Computed values

We ran r²SCAN+rVV10 on AgSbP<sub>2</sub>S<sub>6</sub> (monolayer, CuInP<sub>2</sub>S<sub>6</sub>-type) (structural relaxation initialized in a polar state) (remark: this method missed its lab check; it has no polar well) and found that its height of the mobile cation above the layer's middle is 0.001 Å.